| Formula | Symmetry | Method | Remark | Energy of mixing ΔE_mix (reference states: NaAg2BiBr6 and NaAg2BiCl6, both in space group R3) [meV/atom] |
|---|---|---|---|---|
| Ag2BiBr3Cl3Na | P1 | r2SCAN+rVV10 | doubtful: it includes the strain energy of another functional's geometry | 3.887 |